Computed values

Formula	Case	Functional	Remark	Integral adsorption energy per N atom relative to gaseous NH3 − 3/2 H2, negative if exothermic [eV]
layer of atomic N on stepped Ru(10-15)	N at a coverage of 4.9 × 10¹⁸ atoms m⁻²	rev-vdW-DF2	this method missed its lab check on pure metals	-0.12